DFT results

With DFT-PBEsol, we obtain for In2K3Br5 (I4/mmm, #139) a volume of 34.7 Å³/atom.